{"compound": "V15WFe4", "space_group": "P4/mmm", "method": "r2SCAN meta-GGA", "distance between the nearest vanadium and iron atoms [Å]": 2.55, "minimum V–V interatomic distance [Å]": 2.55, "distance between the nearest vanadium and tungsten atoms [Å]": 2.60}
{"compound": "Co3Si7", "space_group": "Im-3m, No. 229", "method": "r2SCAN meta-GGA", "minimum Si–Si interatomic distance [Å]": 2.31, "distance between the nearest cobalt and silicon atoms [Å]": 2.32}
{"compound": "BiY5", "space_group": "Cmmm, No. 65", "method": "r2SCAN meta-GGA", "minimum Y–Y interatomic distance [Å]": 3.41, "distance between the nearest yttrium and bismuth atoms [Å]": 3.47}
{"compound": "ZnIrRhMg", "space_group": "F-43m, No. 216", "method": "r2SCAN meta-GGA", "distance between the nearest magnesium and iridium atoms [Å]": 2.63, "distance between the nearest magnesium and rhodium atoms [Å]": 2.63, "distance between the nearest rhodium and zinc atoms [Å]": 2.63}